Computed values

Formula, Space group, Method, Result, lab value
titanium cobalt tin antimonide Ti10CoSnSb4, "I422, No. 97", r²SCAN, plasma frequency 2.04 eV; rms Fermi velocity 1.97 ×10⁵ m/s; resistivity times mean free path 25.0 ×10⁻¹⁶ Ω m²; lowest plasma frequency 1.58 eV; highest plasma frequency 2.75 eV; resistivity times mean free path along best axis 14.8 ×10⁻¹⁶ Ω m², -
Cs3SnGe2Cl9, "P-3m1, No. 164", HSE, calculated band gap 1.22 eV, -
yttrium zirconium selenide Y2ZrSe5, "Pnma, No. 62", HSE, calculated band gap 1.63 eV, -
calcium magnesium palladium germanide CaMg2Pd2Ge2, "R-3m, No. 166", r²SCAN, "electrons per atom (filled shells, Pd 4d) 9.5; band centre from the Fermi level (filled shells, Pd 4d) -3.10 eV; electrons per atom (filled shells, Ge 4s) 1.6; band centre from the Fermi level (filled shells, Ge 4s) -8.50 eV; electrons per atom (filled shells, Ge 4p) 3.7; band centre from the Fermi level (filled shells, Ge 4p) -2.44 eV", -
Ni2PdSi4, R-3m, r²SCAN, mean interband ε2 from 800 to 2500 nm 16, -
La3RhPd2InSn2, Amm2, r²SCAN, plasma frequency 2.87 eV; rms Fermi velocity 3.36 ×10⁵ m/s; resistivity times mean free path 22.1 ×10⁻¹⁶ Ω m²; lowest plasma frequency 2.65 eV; highest plasma frequency 3.13 eV; resistivity times mean free path along best axis 17.1 ×10⁻¹⁶ Ω m², -
FePt2, C2/m, r²SCAN, magnetisation 1.04 T; spin polarisation at Fermi level -41 %, -
C8H5ClN2O, "P2_1/c, No. 14", r2SCAN+rVV10 shifted to the HSE06 gap, refractive index at long wavelengths 1.95; electronic permittivity 3.80; refractive index at 589 nm 2.07; birefringence at long wavelengths 0.247; birefringence at 589 nm 0.311; Abbe number 9.3, -
lithium chromium vanadium oxide Li5Cr2V3O10, "P-1, No. 2", r2SCAN+U, "electrons per atom (filled shells, Cr 3d) 4.1; band centre from the valence band top (filled shells, Cr 3d) -2.88 eV; electrons per atom (filled shells, V 3d) 3.2; band centre from the valence band top (filled shells, V 3d) -2.56 eV; electrons per atom (filled shells, O 2p) 5.1; band centre from the valence band top (filled shells, O 2p) -4.23 eV", -
Mo-Pd-Pt compound MoPd6Pt2, "C2/m, No. 12", r²SCAN, states at Fermi level with spin-orbit coupling 0.77 per eV per atom, -
Rb2ThMo3O12, C2/c, r²SCAN, shear modulus 19.0 GPa; Young's modulus 48.0 GPa; Poisson ratio 0.27; density 4.93 g/cm³; hydrostatic bulk modulus 33.1 GPa; universal anisotropy index 0.58, Rb2ThMo3O12 (monoclinic): density 4.99 g/cm³ (single crystal)
scandium gallium oxide Sc3GaO6, "Cmc2_1, No. 36", r²SCAN, elastic constant (C11) 347 GPa; elastic constant (C12) 79.5 GPa; elastic constant (C13) 98.0 GPa; elastic constant (C22) 292 GPa; elastic constant (C23) 91.4 GPa; elastic constant (C33) 400 GPa, -
Mg-Hf-Pd compound MgHfPd, "P4/nmm, No. 129", r²SCAN, field gradient Vzz (Mg) 0.43 ×10²¹ V/m²; field gradient's asymmetry (Mg) 0.00; quadrupole coupling size (Mg) 2.09 MHz; highest NQR line (Mg) 0.627 MHz; field gradient Vzz (Hf) 11.5 ×10²¹ V/m²; field gradient's asymmetry (Hf) 0.00, -
BaC4O4 (barium squarate), "I4/mcm, No. 140", r²SCAN, mean Bader charge (Ba) 1.72 e; mean Bader charge (C) 0.88 e; mean Bader charge (O) -1.31 e, -
zirconium zinc nitride Zr6Zn6N, "Fd-3m, No. 227", r²SCAN, nearest neighbours (Zr–N) 2.29 Å; nearest neighbours (Zn–Zn) 2.58 Å, -
Sc6GaTe3S2, C2/m, r²SCAN, states at the Fermi level per eV per atom of its element (Sc 3d) 0.81; states at the Fermi level per eV per atom of its element (Ga 4s) 0.006; states at the Fermi level per eV per atom of its element (Ga 4p) 0.17; states at the Fermi level per eV per atom of its element (Te 5s) 0.005; states at the Fermi level per eV per atom of its element (Te 5p) 0.085; states at the Fermi level per eV per atom of its element (S 3p) 0.039, -
Rh8PdPt2, C2/m, r²SCAN, resistivity times mean free path along worst axis 5.52 ×10⁻¹⁶ Ω m², -
Hf-Ti-Mn-Fe compound HfTiMnFe, "F-43m, No. 216", r²SCAN, "electrons per atom (filled shells, Hf 5d) 3.3; band centre from the Fermi level (filled shells, Hf 5d) -2.22 eV; electrons per atom (filled shells, Ti 3d) 2.9; band centre from the Fermi level (filled shells, Ti 3d) -1.66 eV; electrons per atom (filled shells, Mn 3d) 5.7; band centre from the Fermi level (filled shells, Mn 3d) -2.54 eV", -
La2BiCuSe5, Cmc21, r2SCAN shifted to the HSE06 gap with spin–orbit coupling, refractive index at 589 nm (along a) 4.18; refractive index at 589 nm (along b) 3.92; refractive index at 589 nm (along c) 4.24, -
Li-Cd-Tl compound Li8CdTl3, "Cm, No. 8", r²SCAN, resistivity times mean free path along worst axis 19.9 ×10⁻¹⁶ Ω m², -
CaCu2Al10, Fmmm, r²SCAN, permittivity at 633 nm (ε1) -25; permittivity at 633 nm (ε2) 29, -
C6H4BCl3N2Se, "C2/m, No. 12", r2SCAN+rVV10, "electrons per atom (filled shells, N 2p) 3.6; band centre from the valence band top (filled shells, N 2p) -4.85 eV; electrons per atom (filled shells, Se 4p) 3.0; band centre from the valence band top (filled shells, Se 4p) -3.90 eV; electrons per atom (filled shells, Cl 3p) 5.3; band centre from the valence band top (filled shells, Cl 3p) -2.45 eV", -
Pd(BF4)2, "C2/m, No. 12", HSE, calculated least direct gap 4.23 eV, -
CaHI2, "C2/m, No. 12", r2SCAN+rVV10, formation energy -1.37 eV/atom, -